Computed values

- a Si dangling bond (backed by three Si) with added F near the interface of HfO2 on Si(001), 0.7 Å into the Si from interface 2, the lower (001) face of Si against HfO2: r2SCAN meta-GGA (remark: one site in one model; the site was built around H, so may be tight; a lower structure may be missing; the passivant also bonds to other atoms; not checked against measurements) defect binding energy (positive if binding is favorable) relative to F_i placed 7.9 Å inside the Si, with the Fermi energy at the VBM of Si 2.82 eV, Eb (relative to F_i at 7.9 Å depth in Si, EF = EV + Eg/2 of Si, positive if bound) 2.82 eV, binding energy with respect to the fluorine interstitial 7.9 Å deep in the silicon (positive when bound) for a Fermi level at the silicon conduction band edge 2.55 eV